## m-HfO2, Cr replacing Hf, charge -1, spin 3/2, about C1 symmetry, nucleus: Cr with 6 O at 1.92 to 2.23 Å, part of the defect and with the most spin
HSE06 results
remark: transition-metal guests' couplings missed their lab check; the orbital term is left out, and may be large
weakest principal component of the chromium-53 hyperfine interaction: 29.4 MHz
middle ⁵³Cr hyperfine tensor eigenvalue (ordered by absolute value): 32.5 MHz
⁵³Cr A-tensor principal component of largest magnitude: 33.4 MHz
core spin-polarisation contribution to the ⁵³Cr Fermi contact term: 55.7 MHz

## alpha-quartz SiO2 (P3221), Cr replacing Si, charge +1, spin 1/2, about C2 symmetry, nucleus: Cr with 4 O at 1.67 to 1.68 Å, part of the defect and with the most spin
HSE06 results
remark: transition-metal guests' couplings missed their lab check; the orbital term is left out, and may be large
weakest principal component of the chromium-53 hyperfine interaction: -25.6 MHz
middle ⁵³Cr hyperfine tensor eigenvalue (ordered by absolute value): 37.4 MHz
⁵³Cr A-tensor principal component of largest magnitude: 57.9 MHz
core spin-polarisation contribution to the ⁵³Cr Fermi contact term: 50.2 MHz